DFT results

Within RPBE on r2SCAN+rVV10 geometries, a wurtzite ZnO(0001) capacitor with short-circuited Ni(111) electrodes (ferroelectric: 8 cation layers, single domain, electrodes: FCC Ni strained to the ferroelectric, interfaces: abrupt) (remark: the same calculation in HSE06 missed its lab check; a band edge is near the Fermi level in r2SCAN+rVV10, so carriers may spill into the film) is found to have an electron barrier height for polarization directed away from the interface of -0.54 eV, an electron barrier height for polarization directed toward the interface of 0.18 eV, a Φp (P pointing away from the interface) of 1.45 eV and a p-type Schottky barrier with polarisation pointing towards the interface of 0.73 eV.

Within RPBE on r2SCAN geometries, vacancy-mediated migration of Be in TaN in No. 189 (Ta-site species + V_Ta pair, chemical-potential range cut off by elemental precipitation or spontaneous vacancies, stability against other compounds not imposed) (remark: the same calculation in r2SCAN missed its lab check; may not be converged with the cell's size; diffusion in real samples may be far faster) is found to have a Ta-rich activation energy for diffusion via equilibrium vacancies of 6.07 eV and a N-rich activation energy for diffusion via equilibrium vacancies of 4.10 eV.

Within r2SCAN+rVV10, a surface Hf atom (bonded to 6 O, and to C of the adsorbate; 0.9 Å below the adsorbate-free surface's top heavy atom) beside intact adsorbed AlMe2(OiPr) on clean (-111)-oriented monoclinic HfO2 surface (0.76 nm⁻² coverage) is found to have a length of the shortest hafnium–oxygen bond of 2.04 angstrom, a longest Hf–O bond of 2.26 angstrom and a bond length between surface Hf and adsorbate C of 2.83 angstrom.

The band of the Si-H stretch of SiH bonded to three Si (2 modes per cell) beside the reacting site before the step AsH3(g) → AsH2* + H* (at two bonded surface atoms (bare Si and bare Si)) on otherwise H-terminated Si(110) (simulation cell of 1.3 nm²) was studied in DFT (PBEsol) (remark: not checked against measurements), where its IR intensity per cell from the dynamic dipole normal to the surface equals 16 km/mol.